r2SCAN predicts that the (010) La3Mn2N5 surface [Immm] (5.6 Å thick film) (remark: not the ground state; doubtful) has a surface energy of 1.4 J/m2.

PET-OMat-S (machine-learned potential) gives the (100) Ni5Zn2As surface [I4/mmm] (3.6 Å thick film) a surface energy of 1.5 J/m2.

optB88-vdW gives the (010) surface of Hf2TiMoN2 [Amm2] (11.2 Å film) (remark: doubtful: it includes the strain energy of another functional's geometry) a surface energy of 2.7 J/m2.

r2SCAN predicts that the (10-10) Y2RuIn3 surface [P63/mmc] (5.0 Å thick film) has a surface energy of 1.1 J/m2.